[r2SCAN+rVV10] Si(OEt)4 adsorbed on chlorinated monoclinic HfO2(-111), with 2.3 terminal Cl and 6.9 bridging Cl per nm², adsorbed as the whole molecule, 0.76 per square nanometre: surface deformation energy = 0.01 eV, E_def(adsorbate) = 0.02 eV, ΔE_int of the deformed adsorbate and slab = -0.74 eV, nonlocal correlation contribution to the adsorption energy (dispersion) = -0.55 eV
[r2SCAN+rVV10] 2,2,6,6-tetramethyl-3,5-heptanedione (enol) adsorbed on hydroxylated α-Al2O3(0001), with 15.3 bridging OH per nm², adsorbed as the whole molecule, 0.73 per square nanometre: surface deformation energy = 0.04 eV, E_def(adsorbate) = 0.05 eV, ΔE_int of the deformed adsorbate and slab = -1.09 eV, nonlocal correlation contribution to the adsorption energy (dispersion) = -0.58 eV
[r2SCAN+rVV10] RuCp2 adsorbed on dried amorphous SiO2, with strained, exposed Si and 1.4 free OH per nm², adsorbed as the whole molecule, 0.69 per square nanometre (remark: one small patch, and a learned potential made the glass; the surface is metastable, as it has a lower form): surface deformation energy = 0.04 eV, E_def(adsorbate) = 0.02 eV, ΔE_int of the deformed adsorbate and slab = -0.87 eV, nonlocal correlation contribution to the adsorption energy (dispersion) = -0.47 eV
[r2SCAN+rVV10] HfCl4 adsorbed on TiN(111) terminated by a complete O layer on the sites of the next N layer, adsorbed as the whole molecule, 1.08 per square nanometre (remark: an idealized termination; at best metastable, as a reacted form is lower in r2SCAN+rVV10): surface deformation energy = 0.01 eV, E_def(adsorbate) = 0.01 eV, ΔE_int of the deformed adsorbate and slab = -0.51 eV, nonlocal correlation contribution to the adsorption energy (dispersion) = -0.38 eV, zero-point energy change upon adsorption (ΔZPE) = 0.01 eV, highest adsorbate harmonic frequency = 399 cm⁻¹
[r2SCAN+rVV10] Ru(EtCp)2 adsorbed on hydroxylated anatase TiO2(001), with 4.7 terminal OH per nm², adsorbed as the whole molecule, 0.78 per square nanometre (remark: the real surface's reconstruction is left out): surface deformation energy = 0.05 eV, E_def(adsorbate) = 0.06 eV, ΔE_int of the deformed adsorbate and slab = -1.14 eV, nonlocal correlation contribution to the adsorption energy (dispersion) = -0.64 eV
[r2SCAN+rVV10] SF6 on θ = 0.5 ML O (threefold hollows, 2×1) on W(110), adsorbed as the whole molecule, 0.88 per square nanometre (remark: at best metastable, as a reacted form is lower in r2SCAN+rVV10): surface deformation energy = 0.00 eV, E_def(adsorbate) = 0.00 eV, ΔE_int of the deformed adsorbate and slab = -0.32 eV, nonlocal correlation contribution to the adsorption energy (dispersion) = -0.26 eV
[r2SCAN+rVV10] NH3 adsorbed on amorphous Si3N4 with 4.3 NH2 and 4.3 NH per nm², coverage 0.86 per nm², intact (remark: one small patch, and a learned potential made the glass; the surface is metastable, as it has a lower form): surface deformation energy = 0.57 eV, E_def(adsorbate) = 0.02 eV, ΔE_int of the deformed adsorbate and slab = -1.20 eV, nonlocal correlation contribution to the adsorption energy (dispersion) = -0.16 eV, zero-point energy change upon adsorption (ΔZPE) = 0.15 eV, highest adsorbate harmonic frequency = 3575 cm⁻¹
[r2SCAN+rVV10] SiHMe3 adsorbed on Si(100)-(2×1), with one Cl on each dimer atom, adsorbed as the whole molecule, 0.85 per square nanometre: surface deformation energy = 0.00 eV, E_def(adsorbate) = 0.00 eV, ΔE_int of the deformed adsorbate and slab = -0.28 eV, nonlocal correlation contribution to the adsorption energy (dispersion) = -0.20 eV
[r2SCAN+rVV10] SiH3(NMe2) adsorbed on Ru(0001), with a full layer of H in fcc hollows, adsorbed as the whole molecule, 0.99 per square nanometre: surface deformation energy = 1.80 eV, E_def(adsorbate) = 1.76 eV, ΔE_int of the deformed adsorbate and slab = -4.24 eV, nonlocal correlation contribution to the adsorption energy (dispersion) = -0.57 eV
[r2SCAN+rVV10] Ti(OiPr)4 adsorbed on bare Co(0001), adsorbed as the whole molecule, 0.68 per square nanometre: surface deformation energy = 0.31 eV, E_def(adsorbate) = 0.32 eV, ΔE_int of the deformed adsorbate and slab = -3.01 eV, nonlocal correlation contribution to the adsorption energy (dispersion) = -1.26 eV
[r2SCAN+rVV10] Co(CO)3(NO)/RuAl(110), clean surface, adsorbed as the whole molecule, 1.00 per square nanometre (remark: at best metastable, as a reacted form is lower in r2SCAN+rVV10): surface deformation energy = 0.59 eV, E_def(adsorbate) = 3.49 eV, ΔE_int of the deformed adsorbate and slab = -8.17 eV, nonlocal correlation contribution to the adsorption energy (dispersion) = -0.70 eV